First-principles data

β-ZrF4(100) bearing one additional ZrF4 unit, reaction Zr(hfac)2* + 2 F* → ZrF2(hfac)2(g) at the added Zr atom (originally bonded to 6 F), surface unit cell of 1.54 nm² | RPBE//r2SCAN+rVV10 (remark: not checked against measurements) | desorption energy of the etch product: -0.77 eV